Computed values

r²SCAN run on MoGaAl(151) surface in No. 63 finished: surface energy = 2.03 J/m2
HSE06 run on matlockite-type SrIF finished: calculated band gap = 5.53 eV
HSE06 run on CaSnO3 in R-3 finished: complexity factor of the electrons in HSE06 = 1, electron mass in HSE06, in the lightest direction = 0.36 mₑ, electron mass in HSE06, in the heaviest direction = 0.45 mₑ, assured complexity factor of the electrons in HSE06 = 1, assured density-of-states mass of the electrons in HSE06 = 0.38 mₑ, least vertical distance from the electrons' band to the next, near its edge, in HSE06, up to 5 eV = 3.45 eV
r²SCAN run on CsLa3Ir3Si10 in No. 63 finished: surface energy of the lowest termination of the easiest face = 0.03 J/m², work function of the lowest termination of the easiest face = 1.33 eV